Relaxed structures from a DFT study of one He atom in amorphous SiOₓ with x = 1.75 (modelled as Si40O70)

They can include metastable forms, forms that only their symmetry keeps from distorting, and reference structures, such as a clean host or a free molecule. Many lattices were held, and may come from another functional. Learned potentials proposed many of the starting structures, and made any amorphous part.

A cell of the film with one added He (1 He, 70 O and 40 Si atoms), relaxed in r2SCAN+rVV10:
111
Lattice="11.761 0.0238 -0.1017 0.0239 11.9247 -0.0263 -0.1014 -0.0263 11.8076" pbc="T T T"
Si 3.417 4.842 0.158
Si 7.55 3.258 0.288
Si 5.565 5.659 0.47
O 6.417 4.307 0.714
Si 1.798 10.814 0.722
O 10.612 0.643 0.808
Si 0.473 0.853 0.942
Si 9.686 11.259 1.01
O 9.85 7.322 1.056
O 11.04 3.831 1.171
O 1.478 7.406 1.448
O 7.923 2.306 1.527
O 2.678 5.084 1.591
O 5.679 6.542 1.825
O 10.605 10.193 1.796
O 8.352 11.651 1.827
Si 1.585 6.028 2.337
O 0.877 1.478 2.37
Si 11.446 4.701 2.513
Si 7.901 1.097 2.594
Si 9.6 7.122 2.655
Si 2.276 10.13 2.904
O 10.227 5.666 3.039
O 8.02 7.119 2.968
O 3.523 9.096 3.131
O 6.396 0.973 3.189
Si 6.488 6.675 3.213
Si 11.004 9.779 3.313
O 10.289 8.33 3.526
O 0.854 9.572 3.528
O 2.656 11.475 3.71
O 8.999 1.307 3.776
Si 0.433 1.983 3.842
O 0.027 3.566 3.766
O 2.082 6.446 3.824
O 6.482 5.233 3.961
O 5.717 7.818 4.061
He 7.739 9.845 4.058
O 10.528 11.025 4.272
Si 4.448 8.747 4.424
Si 10.354 0.745 4.5
Si 5.895 1.268 4.705
O 1.771 1.797 4.758
Si 2.771 0.539 4.991
O 4.295 1.121 4.957
O 6.396 2.769 5.049
O 4.936 10.125 5.111
Si 5.966 4.318 5.182
O 4.342 4.346 5.272
Si 2.391 6.783 5.379
O 3.499 7.974 5.482
O 6.619 0.138 5.636
O 10.225 1.127 6.082
O 1.035 7.268 6.138
Si 5.761 10.871 6.278
O 2.324 11.65 6.3
Si 3.344 4.974 6.41
O 6.582 4.949 6.552
O 2.154 4.014 6.901
O 6.586 9.747 7.064
O 0.788 2.003 7.283
Si 11.187 1.194 7.392
O 4.812 11.601 7.356
O 1.495 9.439 7.53
Si 0.897 7.946 7.6
Si 1.548 11.043 7.601
O 0.016 11.577 7.655
O 3.486 1.922 7.83
O 4.255 5.116 7.764
Si 2.075 2.749 7.881
O 11.102 7.936 7.924
Si 5.857 5.262 7.964
O 8.504 8.51 8.143
Si 4.736 0.984 8.31
O 6.109 1.82 8.277
O 6.052 6.77 8.471
Si 7.267 9.498 8.495
O 8.541 2.699 8.67
O 1.746 7.075 8.675
Si 9.946 8.522 8.865
O 2.259 11.448 9.006
O 6.421 4.268 9.104
O 7.848 10.902 9.086
Si 9.947 2.056 9.187
Si 7.022 2.768 9.216
O 10.32 10.057 9.254
O 1.77 3.072 9.436
O 6.282 8.947 9.665
O 4.553 0.442 9.827
Si 5.551 7.515 9.825
O 3.947 7.742 9.938
Si 9.23 11.059 9.917
O 9.645 0.667 9.972
Si 2.451 7.112 10.142
O 9.713 7.695 10.231
Si 3.024 0.182 10.305
O 10.601 3.087 10.266
O 2.587 5.595 10.728
Si 2.164 2.264 10.8
O 6.99 2.363 10.793
O 10.856 5.559 11.106
O 6.013 6.61 11.089
O 9.075 10.58 11.447
Si 10.308 4.098 11.5
Si 10.577 7.122 11.466
O 0.813 1.934 11.644
O 3.182 3.222 11.643
O 3.007 11.139 11.585
O 8.709 4.145 11.684
Si 0.952 7.959 11.759
O 0.887 9.587 11.774

A cell of the film with one added He (1 He, 70 O and 40 Si atoms), relaxed in r2SCAN+rVV10:
111
Lattice="11.761 0.0238 -0.1017 0.0239 11.9247 -0.0263 -0.1014 -0.0263 11.8076" pbc="T T T"
He 6.183 11.11 0.03
Si 3.414 4.849 0.161
Si 7.545 3.258 0.286
Si 5.564 5.661 0.468
O 6.414 4.306 0.715
Si 1.794 10.821 0.721
O 10.607 0.649 0.811
Si 0.469 0.86 0.943
Si 9.683 11.263 1.017
O 9.848 7.332 1.059
O 11.034 3.842 1.172
O 7.918 2.299 1.519
O 1.474 7.416 1.452
O 2.677 5.095 1.595
O 5.681 6.549 1.82
O 10.609 10.196 1.794
O 8.357 11.647 1.85
Si 1.582 6.037 2.339
O 0.871 1.486 2.371
Si 11.442 4.71 2.514
Si 7.897 1.101 2.598
Si 9.597 7.132 2.658
Si 2.269 10.139 2.906
O 10.226 5.677 3.041
O 8.017 7.129 2.969
O 3.514 9.103 3.133
O 6.39 0.979 3.186
Si 6.486 6.684 3.21
Si 10.998 9.789 3.315
O 10.283 8.341 3.531
O 0.848 9.585 3.535
O 2.651 11.486 3.709
O 8.991 1.325 3.781
Si 0.428 1.992 3.843
O 0.023 3.575 3.767
O 2.076 6.455 3.826
O 6.475 5.242 3.959
O 5.714 7.83 4.055
O 10.516 11.037 4.268
Si 4.443 8.754 4.423
Si 10.346 0.757 4.502
Si 5.89 1.274 4.703
O 1.766 1.806 4.759
Si 2.766 0.548 4.992
O 4.29 1.128 4.957
O 6.391 2.775 5.044
O 4.933 10.131 5.109
Si 5.96 4.324 5.178
O 4.336 4.351 5.271
Si 2.388 6.791 5.381
O 3.498 7.98 5.482
O 6.616 0.142 5.63
O 10.218 1.136 6.084
O 1.033 7.277 6.142
Si 5.759 10.877 6.276
O 2.32 11.659 6.3
Si 3.34 4.98 6.41
O 6.577 4.953 6.549
O 2.148 4.022 6.901
O 6.58 9.754 7.066
O 0.783 2.01 7.285
Si 11.182 1.2 7.394
O 4.808 11.609 7.352
O 1.496 9.447 7.531
Si 0.896 7.955 7.604
Si 1.545 11.052 7.601
O 0.011 11.582 7.653
O 3.481 1.931 7.826
O 4.252 5.121 7.763
Si 2.07 2.758 7.881
O 11.103 7.95 7.932
Si 5.854 5.267 7.96
O 8.505 8.521 8.147
Si 4.731 0.993 8.306
O 6.106 1.827 8.273
O 6.049 6.776 8.467
Si 7.265 9.506 8.497
O 8.538 2.708 8.668
O 1.747 7.084 8.677
Si 9.945 8.537 8.871
O 2.252 11.459 9.006
O 6.417 4.274 9.101
O 7.84 10.91 9.092
Si 9.943 2.064 9.189
Si 7.018 2.774 9.212
O 10.314 10.073 9.26
O 1.767 3.08 9.437
O 6.282 8.949 9.666
O 4.546 0.452 9.823
Si 5.55 7.517 9.825
O 3.947 7.746 9.941
Si 9.221 11.07 9.924
O 9.635 0.679 9.978
Si 2.45 7.119 10.145
O 9.709 7.709 10.236
Si 3.018 0.192 10.305
O 10.599 3.097 10.265
O 2.585 5.601 10.731
Si 2.159 2.272 10.801
O 6.984 2.367 10.789
O 10.846 5.568 11.106
O 6.015 6.607 11.084
Si 10.303 4.106 11.5
Si 10.574 7.132 11.468
O 9.063 10.592 11.454
O 0.806 1.941 11.645
O 3.175 3.228 11.648
O 3.003 11.148 11.585
O 8.703 4.146 11.683
Si 0.95 7.966 11.761
O 0.885 9.595 11.771

A cell of the film with one added He (1 He, 70 O and 40 Si atoms), relaxed in r2SCAN+rVV10:
111
Lattice="11.761 0.0238 -0.1017 0.0239 11.9247 -0.0263 -0.1014 -0.0263 11.8076" pbc="T T T"
Si 3.412 4.849 0.169
Si 7.557 3.273 0.277
Si 5.562 5.665 0.464
O 6.416 4.311 0.703
Si 1.8 10.82 0.711
O 10.623 0.664 0.813
Si 0.486 0.867 0.925
Si 9.698 11.279 1.017
O 9.843 7.335 1.056
O 11.036 3.849 1.156
O 1.473 7.423 1.445
O 7.946 2.326 1.514
O 2.677 5.101 1.602
O 5.688 6.553 1.814
O 10.617 10.212 1.799
O 8.36 11.668 1.829
O 0.915 1.517 2.335
Si 1.575 6.044 2.332
Si 11.439 4.716 2.5
Si 7.901 1.119 2.584
Si 9.595 7.136 2.655
Si 2.269 10.129 2.896
O 10.223 5.679 3.035
O 8.016 7.137 2.974
O 6.383 1.01 3.149
O 3.512 9.092 3.124
Si 6.487 6.679 3.208
Si 11.001 9.792 3.317
O 10.282 8.345 3.526
O 0.85 9.579 3.533
O 0.028 3.578 3.748
O 2.648 11.478 3.696
O 8.985 1.323 3.781
Si 0.437 1.995 3.805
O 2.054 6.46 3.823
O 6.486 5.232 3.947
O 5.705 7.811 4.061
O 10.523 11.042 4.272
Si 4.433 8.739 4.419
Si 10.363 0.768 4.469
Si 5.873 1.276 4.668
O 1.747 1.792 4.755
O 4.275 1.134 4.93
Si 2.756 0.54 4.98
O 6.38 2.769 5.04
O 4.92 10.112 5.108
Si 5.959 4.322 5.167
O 4.335 4.365 5.249
Si 2.369 6.789 5.378
O 3.482 7.974 5.479
O 6.594 0.125 5.568
O 10.295 1.193 6.041
O 1.017 7.277 6.141
Si 5.755 10.873 6.255
O 2.323 11.646 6.29
Si 3.335 4.979 6.392
O 6.574 4.948 6.539
O 2.154 4.007 6.88
O 6.597 9.776 7.059
He 8.287 0.503 7.288
O 0.83 1.985 7.322
O 4.817 11.618 7.331
Si 11.208 1.208 7.383
O 1.491 9.442 7.542
Si 0.88 7.952 7.604
Si 1.543 11.048 7.594
O 0.007 11.576 7.633
O 4.245 5.118 7.746
O 3.521 1.944 7.827
Si 2.107 2.762 7.886
Si 5.846 5.26 7.949
O 11.084 7.952 7.923
O 8.482 8.513 8.153
Si 4.757 0.988 8.302
O 6.14 1.807 8.275
O 6.039 6.768 8.458
Si 7.246 9.504 8.503
O 8.554 2.742 8.666
O 1.718 7.066 8.676
Si 9.929 8.54 8.864
O 2.253 11.469 8.995
O 6.402 4.266 9.091
O 7.811 10.887 9.144
Si 9.951 2.072 9.176
Si 7.033 2.779 9.209
O 10.297 10.081 9.234
O 1.817 3.106 9.438
O 6.24 8.945 9.648
O 4.563 0.431 9.813
Si 5.527 7.507 9.81
O 3.923 7.728 9.924
Si 9.215 11.071 9.925
O 9.617 0.685 9.955
Si 2.429 7.104 10.14
O 9.702 7.721 10.236
Si 3.032 0.189 10.293
O 10.609 3.099 10.258
O 2.572 5.592 10.739
Si 2.184 2.275 10.796
O 7 2.372 10.785
O 10.85 5.58 11.091
O 6 6.61 11.075
Si 10.307 4.116 11.484
Si 10.569 7.14 11.464
O 9.097 10.593 11.457
O 0.815 1.931 11.607
O 3.008 11.144 11.573
O 3.183 3.225 11.669
O 8.707 4.168 11.664
Si 0.943 7.97 11.755
O 0.885 9.599 11.759

A cell of the film with one added He (1 He, 70 O and 40 Si atoms), relaxed in r2SCAN+rVV10:
111
Lattice="11.761 0.0238 -0.1017 0.0239 11.9247 -0.0263 -0.1014 -0.0263 11.8076" pbc="T T T"
O 0.975 9.587 -0.03
Si 3.4 4.816 0.158
Si 7.533 3.233 0.292
Si 5.547 5.633 0.474
O 6.398 4.279 0.72
Si 1.784 10.787 0.726
O 10.596 0.614 0.811
Si 0.457 0.826 0.946
Si 9.668 11.231 1.015
O 9.839 7.294 1.06
O 11.017 3.807 1.179
O 7.91 2.278 1.527
O 1.459 7.378 1.452
O 2.656 5.055 1.589
O 5.66 6.515 1.83
O 10.589 10.163 1.796
O 8.339 11.622 1.84
Si 1.568 6 2.341
O 0.858 1.452 2.374
Si 11.427 4.675 2.52
Si 7.887 1.073 2.598
Si 9.584 7.097 2.659
Si 2.258 10.104 2.909
O 10.211 5.642 3.048
O 8.003 7.098 2.965
O 3.503 9.069 3.135
O 6.381 0.952 3.19
Si 6.473 6.652 3.215
Si 10.985 9.754 3.315
O 10.27 8.306 3.532
O 0.835 9.549 3.533
O 2.639 11.449 3.715
O 8.985 1.29 3.78
Si 0.418 1.956 3.847
O 0.009 3.539 3.772
O 2.07 6.418 3.826
O 6.47 5.212 3.967
O 5.705 7.799 4.061
O 10.506 11.001 4.271
Si 4.432 8.722 4.426
Si 10.336 0.721 4.505
Si 5.881 1.243 4.707
O 1.759 1.773 4.759
Si 2.756 0.514 4.995
O 4.281 1.094 4.961
O 6.382 2.744 5.051
O 4.92 10.1 5.113
Si 5.953 4.294 5.186
O 4.329 4.323 5.276
Si 2.377 6.757 5.381
O 3.486 7.947 5.484
O 6.606 0.109 5.634
O 10.204 1.096 6.088
He 9.762 4.331 6.074
O 1.02 7.242 6.139
Si 5.747 10.845 6.279
O 2.306 11.628 6.304
Si 3.331 4.95 6.414
O 6.569 4.922 6.557
O 2.141 3.99 6.904
O 6.566 9.72 7.069
O 0.768 1.984 7.275
Si 11.169 1.173 7.396
O 4.797 11.579 7.355
O 1.47 9.416 7.526
Si 0.88 7.92 7.6
Si 1.531 11.019 7.605
O 0.002 11.558 7.668
O 3.465 1.895 7.833
O 4.242 5.093 7.768
Si 2.055 2.724 7.881
O 11.086 7.906 7.929
Si 5.844 5.238 7.968
O 8.488 8.482 8.148
Si 4.718 0.96 8.312
O 6.09 1.799 8.28
O 6.038 6.746 8.476
Si 7.251 9.471 8.499
O 8.523 2.673 8.674
O 1.734 7.055 8.675
Si 9.93 8.494 8.87
O 2.247 11.415 9.01
O 6.406 4.245 9.109
O 7.832 10.875 9.089
Si 9.93 2.031 9.192
Si 7.004 2.744 9.22
O 10.303 10.03 9.258
O 1.745 3.041 9.436
O 6.269 8.921 9.671
O 4.537 0.415 9.829
Si 5.536 7.489 9.831
O 3.932 7.717 9.944
Si 9.213 11.032 9.922
O 9.63 0.64 9.973
Si 2.436 7.087 10.144
O 9.695 7.666 10.235
Si 3.008 0.154 10.308
O 10.581 3.06 10.275
O 2.573 5.568 10.726
Si 2.146 2.236 10.8
O 6.972 2.338 10.797
O 10.841 5.532 11.11
O 5.998 6.584 11.095
Si 10.289 4.073 11.506
Si 10.563 7.096 11.469
O 9.053 10.556 11.452
O 0.797 1.907 11.648
O 3.166 3.195 11.64
O 2.992 11.113 11.59
O 8.689 4.124 11.687
Si 0.937 7.932 11.762
